CoPt12In3 (space group P4/mmm, tetragonal) by DFT-r2SCAN -> average Bader charge of Co 0.80 e, average Bader charge of Pt -0.35 e, average Bader charge of In 1.14 e
Ca2CrN2 (space group C2/m, monoclinic) by DFT-r2SCAN -> average Bader charge of Ca 1.39 e, average Bader charge of Cr 0.68 e, average Bader charge of N -1.73 e
SrScAsO (space group Pmc2_1, orthorhombic) by DFT-r2SCAN -> average Bader charge of Sr 1.51 e, average Bader charge of Sc 1.82 e, average Bader charge of As -1.88 e, average Bader charge of O -1.45 e
HoRh3C (space group Pm-3m) by DFT-r2SCAN -> average Bader charge of Ho 1.64 e, average Bader charge of Rh -0.29 e, average Bader charge of C -0.78 e
Ba4Cu3O6Se (space group Im-3m, cubic) by DFT-r2SCAN -> average Bader charge of Ba 1.49 e, average Bader charge of Cu 0.96 e, average Bader charge of O -1.24 e, average Bader charge of Se -1.39 e
Sr2ZrPd3As4 (space group P-4m2, tetragonal) by DFT-r2SCAN -> average Bader charge of Sr 1.43 e, average Bader charge of Zr 1.58 e, average Bader charge of Pd -0.53 e, average Bader charge of As -0.71 e
Ra2CuBr6 (space group P2_1/c, monoclinic) by r2SCAN+U+rVV10 -> average Bader charge of Ra 1.61 e, average Bader charge of Cu 0.82 e, average Bader charge of Br -0.67 e
Ba2Au7Ga (space group P-4m2, tetragonal) by DFT-r2SCAN -> average Bader charge of Ba 1.42 e, average Bader charge of Au -0.46 e, average Bader charge of Ga 0.39 e
Ti2Rh2Cu2InAl (space group P-4m2) by DFT-r2SCAN -> average Bader charge of Ti 1.44 e, average Bader charge of Rh -1.78 e, average Bader charge of Cu -0.58 e, average Bader charge of In 0.16 e, average Bader charge of Al 1.69 e
LaCu2Au4 (space group I4/mmm, tetragonal) by DFT-r2SCAN -> average Bader charge of La 1.71 e, average Bader charge of Cu 0.26 e, average Bader charge of Au -0.56 e
MgNi3As2 (space group C2/m, monoclinic) by DFT-r2SCAN -> average Bader charge of Mg 1.65 e, average Bader charge of Ni -0.12 e, average Bader charge of As -0.65 e
Sc6Ni2In (space group Immm, orthorhombic) by DFT-r2SCAN -> average Bader charge of Sc 1.15 e, average Bader charge of Ni -2.25 e, average Bader charge of In -2.37 e
La4MgAl (space group C2/m, monoclinic) by DFT-r2SCAN -> average Bader charge of La 0.52 e, average Bader charge of Mg -0.57 e, average Bader charge of Al -1.53 e
Y3PdSe2 (space group Fddd, orthorhombic) by DFT-r2SCAN -> average Bader charge of Y 1.75 e, average Bader charge of Pd -2.14 e, average Bader charge of Se -1.55 e
BaLaNi2Sb2 (space group P-3m1, trigonal) by r2SCAN+rVV10 -> average Bader charge of Ba 1.26 e, average Bader charge of La 1.56 e, average Bader charge of Ni -0.49 e, average Bader charge of Sb -0.92 e
ZrMnAs (space group P-62m, hexagonal) by DFT-r2SCAN -> average Bader charge of Zr 1.37 e, average Bader charge of Mn 0.25 e, average Bader charge of As -1.62 e
C6H6N2O4 (space group Pc, monoclinic) by r2SCAN+rVV10 -> average Bader charge of C 0.99 e, average Bader charge of H 0.29 e, average Bader charge of O -1.25 e, average Bader charge of N -1.33 e
Mg3Ag7Ga2 (space group I4/mmm, tetragonal) by DFT-r2SCAN -> average Bader charge of Mg 1.58 e, average Bader charge of Ag -0.61 e, average Bader charge of Ga -0.24 e
Ag2Ga3Sn (space group Cmcm) by DFT-r2SCAN -> average Bader charge of Ag -0.28 e, average Bader charge of Ga 0.11 e, average Bader charge of Sn 0.21 e
RbAgPb2Br6 (space group R3, rhombohedral) by r2SCAN+rVV10 -> average Bader charge of Rb 0.85 e, average Bader charge of Ag 0.55 e, average Bader charge of Pb 1.20 e, average Bader charge of Br -0.63 e
CaY2ScCo (space group P4/mmm, tetragonal) by DFT-r2SCAN -> average Bader charge of Ca 1.05 e, average Bader charge of Y 0.84 e, average Bader charge of Sc 0.76 e, average Bader charge of Co -3.48 e
Sr2PrSbO6 (space group P2_1/c, monoclinic) by DFT-r2SCAN -> average Bader charge of Sr 1.62 e, average Bader charge of Pr 2.19 e, average Bader charge of Sb 3.04 e, average Bader charge of O -1.41 e
In5GaS7 (space group P2_1/m, monoclinic) by DFT-r2SCAN -> average Bader charge of In 1.25 e, average Bader charge of Ga 0.68 e, average Bader charge of S -0.99 e
Sr2GaAsSe5 (space group Cmc2_1, orthorhombic) by r2SCAN+rVV10 -> average Bader charge of Sr 1.52 e, average Bader charge of Ga 1.05 e, average Bader charge of As 0.67 e, average Bader charge of Se -0.95 e
CaLa2Ru (space group C2/m, monoclinic) by DFT-r2SCAN -> average Bader charge of Ca 1.06 e, average Bader charge of La 0.60 e, average Bader charge of Ru -2.24 e
LiScHfS4 (space group Imma, orthorhombic) by DFT-r2SCAN -> average Bader charge of Li 0.89 e, average Bader charge of Sc 1.89 e, average Bader charge of Hf 2.29 e, average Bader charge of S -1.27 e
S (space group Cc, monoclinic) by r2SCAN+rVV10 -> average Bader charge of S 0.00 e
LaRhAg (space group Cmcm) by DFT-r2SCAN -> average Bader charge of La 1.40 e, average Bader charge of Rh -1.00 e, average Bader charge of Ag -0.39 e
C13H17BrCl2N2OPtS (space group P-1, triclinic) by r2SCAN+rVV10 -> average Bader charge of N -1.32 e, average Bader charge of H 0.09 e, average Bader charge of Pt 0.46 e, average Bader charge of C 0.14 e, average Bader charge of O -1.35 e, average Bader charge of S 1.41 e
C11H8Fe2O7Te2 (space group P-1, triclinic) by r2SCAN+rVV10 -> average Bader charge of Fe 0.60 e, average Bader charge of H 0.05 e, average Bader charge of C 0.56 e, average Bader charge of O -1.18 e, average Bader charge of Te 0.27 e
Ti3TaPd2 (space group P4/mmm) by DFT-r2SCAN -> average Bader charge of Ti 1.19 e, average Bader charge of Ta -0.89 e, average Bader charge of Pd -1.34 e
V6Mn5Ge (space group Immm, orthorhombic) by DFT-r2SCAN -> average Bader charge of V 0.62 e, average Bader charge of Mn -0.51 e, average Bader charge of Ge -1.22 e